First-principles data

Ir5Zn2SiB2 in P4/mbm by a learned potential, at 300 K with vibrations, on a structure that the potential relaxed and DFT didn't => volume at 300 K from a machine-learned potential including vibrational effects 12.37 Å³ per atom
Tl5Hg2Rh2Pr in Amm2, No. 38 by a learned potential, at 300 K with vibrations, on a structure that the potential relaxed and DFT didn't => volume at 300 K from a machine-learned potential including vibrational effects 22.26 Å³ per atom
Ni4V5P4 in I4/m, No. 87 by a learned potential, at 300 K with vibrations, on a structure that the potential relaxed and DFT didn't => volume at 300 K from a machine-learned potential including vibrational effects 11.85 Å³ per atom
Zr2LiS4 in Fd-3m, No. 227 by a learned potential, at 300 K with vibrations, on a structure that the potential relaxed and DFT didn't => volume at 300 K from a machine-learned potential including vibrational effects 20.92 Å³ per atom